When the (100) surface of TiSnSe3 (space group Pnma) is calculated with r2SCAN+rVV10, the surface energy is 0.3 J/m2. In experiments on Nb (Im-3m), the mean surface energy is 2.1 J/m² (high temperature, near melting point). When a (221) slab of Nb (space group Pm3̄n) is calculated with r²SCAN, the surface energy is 2.3 J/m2. We ran GGA-PBEsol on a (001) slab of intermetallic Ti₂CuGa (space group P4/mmm) and found that its surface energy is 2.2 J/m2. We ran r2SCAN+rVV10 on the (11-1) surface of TeS4O14 (space group P21/c) and found that its surface energy is 0.2 J/m2. When a (001) slab of lithium cadmium indium selenide LiCdInSe₃ (space group P2₁) is calculated with r2SCAN+rVV10, the surface energy is 0.5 J/m2. We ran GGA-PBEsol on a (201) slab of yttrium rhodium oxide YRhO₃ (space group Pnma) and found that its surface energy is 1.7 J/m2. When a (131) slab of Sc₄GeS₂ (space group Cmcm) is calculated with r²SCAN, the surface energy is 1.1 J/m2. We ran r²SCAN on a (010) slab of lanthanum tin oxide La₂SnO₅ (space group Pnma) and found that its surface energy is 1.0 J/m2. We ran r2SCAN+rVV10 on a (211) slab of titanium mercury nitride Ti₄Hg₂N (space group Fd3̄m) and found that its surface energy is 1.7 J/m2. We ran r²SCAN on a (100) slab of Ni₆Cd₂CN (space group P4/mmm) (spin polarisation off) and found that its surface energy is 1.5 J/m2. We ran r²SCAN on a (101̄4) slab of intermetallic Mn₃Pd₅Sn₂ (space group R3̄m) and found that its surface energy is 1.3 J/m2. We ran GGA-PBEsol on a (201) slab of intermetallic LaPd₂Ga (space group Pnma) and found that its surface energy is 1.2 J/m2. We ran r2SCAN+rVV10 on a (101̄7) slab of rubidium yttrium oxide RbYO₂ (space group R3̄m) and found that its surface energy is 0.8 J/m2. When a (110) slab of antiperovskite La₃PbC is calculated with r2SCAN+rVV10 (remark: perhaps lowered by a distortion), the surface energy is 1.0 J/m2. When a (100) slab of intermetallic Ti₃VMo (space group P2₁/m) is calculated with r²SCAN, the surface energy is 2.2 J/m2. When a (112) slab of intermetallic Sr₂PdSn₆ (space group Cmce) is calculated with r²SCAN, the surface energy is 0.7 J/m2.